DFT results

Task: estimate the DFT (r2SCAN) result for a (100)-oriented surface of cubic Fe7 In1 N2 (space group Fm-3m).
Answer: γ_surf 1.45 J/m²

Q: What does r2SCAN+rVV10 give for a (112)-oriented surface of stannite Ag2ZnGeS4?
A: The γ_surf is 0.63 J/m².

Q: What does r2SCAN+rVV10 give for the (010) surface of PrPd2Sn4 (space group Cmcm)?
A: The γ_surf is 1.16 J/m².

Q: What does DFT (r2SCAN) give for a (213)-oriented surface of chalcopyrite BeGeAs2 (remark: may be polar)?
A: The γ_surf is 1.06 J/m².

Q: What does DFT (r2SCAN) give for the (031) surface of Sr2Pt8P (space group Amm2)?
A: The γ_surf is 1.47 J/m².

Q: What does DFT (r2SCAN) give for a (201)-oriented surface of tetragonal Co2 Pb1 Zr2 (space group P4/mbm)?
A: The γ_surf is 1.59 J/m².

Q: What does DFT (r2SCAN) give for the (100) surface of YNi3Si2 (space group C2/m)?
A: The γ_surf is 1.79 J/m².

Q: What does DFT (r2SCAN) give for the (10-14) surface of V3MoO6 (space group R32)?
A: The γ_surf is 1.41 J/m².